First-principles data

N dangling bond (backed by two Si) near the interface of Si3N4 on the polar faces of GaN, amorphous Si3N4 on GaN(0001) (Ga face), interface no. 1, 2.7 Å from the interface into the Si3N4 by DFT-HSE06 (remark: one site in one model; the carrier is trapped on other atoms nearby; this method missed its lab check) -> Fermi level position above the GaN VBM where the stable charge state changes between 0 and -1 1.14 eV
V_O near the SiO2/GaN(1-100) interface, 2-coordinated site (all Si) in amorphous SiO2, 5.4 Å away from interface 1 by HISS (remark: one site in one model; a metastable level in HSE06; the same calculation in HSE06 missed its lab check) -> Fermi level position above the GaN VBM where the stable charge state changes between +2 and +1 2.04 eV, Fermi level position above the GaN VBM where the stable charge state changes between +1 and 0 0.54 eV
carbon on the nitrogen site near the Al2O3/GaN(0001) interface, 1.5 Å deep in GaN, interface 1, Ga-face (0001) GaN/Al2O3 by TASK (remark: one site in one model; a metastable level in HSE06; includes a wider rearrangement of the stack; the same calculation in HSE06 missed its lab check) -> Fermi level position above the GaN VBM where the stable charge state changes between +2 and +1 0.33 eV
near-interface H interstitial at HfO2 on GaN(0001), HfO2/GaN(000-1) (N face) interface 2, 0.1 Å into the GaN, 1 N bonded at q = +1, 2 Hf bonded at q = -1 by HISS (remark: one site in one model; a metastable level in HSE06; the H stays a proton, with its electrons on the stack's own atoms; the same calculation in HSE06 missed its lab check) -> Fermi level position above the GaN VBM where the stable charge state changes between 0 and -1 2.40 eV